compound  space group  theory  remark  mixing energy relative to InGa2PSb2 and AlGa2PSb2 in the P3m1 structure [meV/atom]
AlInGa4P2Sb4  Cm  optB88-vdW  doubtful: it includes the strain energy of another functional's geometry  1.216